First-principles data

Formula, Case, Method, Remark, Result
"otherwise clean Si(001)-2×1, with one Ge atom in the nearest like top site that isn't bonded to the site", "reaction H* + H* → H2(g) (recombinative desorption) at neighbouring atoms of two dimers in one row (Si-H and Si-H), 2.36 nm² cell", transition-state theory on rev-vdW-DF2//r2SCAN+rVV10, r2SCAN+rVV10 missed its lab check on barriers; a bare dimer is flat rather than buckled in some state, log10 k (k in s⁻¹) at 400 °C -0.7; log10 k (k in s⁻¹) at 600 °C 2.7; log10 k (k in s⁻¹) at 800 °C 4.8; log10 k (k in s⁻¹) at 1000 °C 6.3
"2×1-reconstructed Si(001), otherwise H-terminated", "reaction Si3H8(g) → SiH(SiH3)2* + H* (dissociative adsorption) at the two atoms of one dimer (bare Si and bare Si), slab model with a 2.36 nm² lateral cell", transition-state theory on HSE06-D3(BJ)//r2SCAN+rVV10 with a ωB97M-V cluster correction, r2SCAN+rVV10 missed its lab check on barriers, log10 of the rate coefficient in s⁻¹ for crossing the barrier out of the adsorbed state at 800 °C 11.3; log10 of the rate coefficient in s⁻¹ for crossing the barrier out of the adsorbed state at 1000 °C 11.6
hydroxylated α-cristobalite SiO2(101) with 4.9 single silanols per nm², "etch step (*NH)(*O)2SiF + HF(g) + H2O(g) → (*O)2SiF2···*NH2 + H2O(g) (HF adding across the Si-N back bond, with H2O as the proton's relay; NH in place of one of the site's O neighbours), periodic surface cell, 1.63 nm² in area", transition-state theory on RPBE//r2SCAN+rVV10, r2SCAN+rVV10 missed its lab check on barriers, "log10 of the unimolecular rate constant in s⁻¹ at 25 °C, adsorbed state to transition state -8.8; log10 of the unimolecular rate constant in s⁻¹ at 250 °C, adsorbed state to transition state -0.2; log10 of the unimolecular rate constant in s⁻¹ at 600 °C, adsorbed state to transition state 4.4"